LaTh (P4/mmm) | DFT (PBEsol) | electrical resistivity due to phonon scattering at 300 K along the least resistive direction 37.67 μΩ-cm | resistivity anisotropy ρ_max/ρ_min 1.18 | resistivity due to phonon scattering at 77 K, calculated with Ziman's formula 9.04 μΩ-cm | phonon-limited temperature coefficient of resistivity α (300 K) 0.339 % per K | τ_Drude(300 K) 3.2 fs | ħω_p (PBEsol) 6.16 eV
Ca3In2O6 (Pbam) | r²SCAN with independent particles and HSE06's gap, where absorption reaches 1 per μm | photon energy at α = 1 × 10⁴ cm⁻¹ 3.65 eV
monoclinic Ga2S3 (Cc) | r²SCAN+rVV10 | magnetization M 0.00 μ_B/atom
Cu2GaAlTe4 (I-4) | Boltzmann equation in r²SCAN+rVV10 | Wigner coherence term as a fraction of the total lattice thermal conductivity at 300 K (r2SCAN, Boltzmann transport) 0.58 % | ratio of maximum to minimum directional lattice thermal conductivity at 300 K from the Boltzmann transport equation with the r2SCAN functional 1.01 | lattice thermal conductivity along the least conductive direction at 300 K (BTE, r2SCAN) 12.12 W/mK | average phonon broadening relative to mode frequency at 300 K from the BTE with the r2SCAN functional 0.99 % | average κL at 300 K (BTE, r2SCAN) 12.20 W/mK
Ba₅Bi₃ (P6₃/mcm) | r²SCAN+rVV10 | ΔHf -1.16 eV/atom
Ag₂MgSiTe₄ (I4̄), temperature: 300 | r²SCAN+rVV10 | maximum directional lattice thermal conductivity at 300 K from the Boltzmann transport equation with r2SCAN 0.84 W/mK | Tr(κL)/3 of the isotopically pure material at 300 K (BTE, r2SCAN functional) 0.83 W/mK | four-phonon scattering fraction for heat-carrying modes at 300 K from the Boltzmann transport equation with r2SCAN 26.6 % | thermal-conductivity-weighted median phonon mean free path at 300 K from r2SCAN BTE calculations 27.4 nm | r2SCAN phonon thermal conductivity in the a direction at 300 K from Boltzmann transport theory 0.84 W/mK | r2SCAN lattice thermal conductivity κL in the b direction at 300 K from the phonon Boltzmann equation 0.84 W/mK
MgO₃Se (Pnma) | r²SCAN+rVV10 | bulk modulus K 99 GPa
O₁₂Sm₆W (R3̄) | DFT (r2SCAN) | crystallographic density Dx 7.68 g/cm3 | E_compound − E_competing phases -17 meV per atom
NiSn (P6/mmm) | DFT (r2SCAN) | magnetization M 0.00 μ_B/atom
C₄Ta₃Zr (I4/mmm) | DFT (r2SCAN) | magnetization M 0.00 μ_B/atom
BiS₂ (C2/m) | r²SCAN+rVV10 | cell volume per atom 24.0 Å³/atom
Sc12Co5Al (Immm), wavelength: 633, thickness: 10 | PBEsol, from the optical spectrum | plasma frequency of the conduction electrons 1.42 eV